DFT results

CoPdCu2 (P-6m2), pair: Cu Pd
functional: a learned potential, in random cells that it relaxed and DFT didn't
ordering energy by a learned potential, in cells that it relaxed and DFT didn't: -41 meV per atom

KNaAu4 (F-43m), pair: K Na
functional: a learned potential, in random cells that it relaxed and DFT didn't
ordering energy by a learned potential, in cells that it relaxed and DFT didn't: -6 meV per atom

Ti2Nb2V3Zn5 (P-6m2), pair: V Zn
functional: a learned potential, in random cells that it relaxed and DFT didn't
ordering energy by a learned potential, in cells that it relaxed and DFT didn't: 64 meV per atom

Li2PdAg2 (R-3m), pair: Ag Pd
functional: a learned potential, in random cells that it relaxed and DFT didn't
ordering energy by a learned potential, in cells that it relaxed and DFT didn't: 19 meV per atom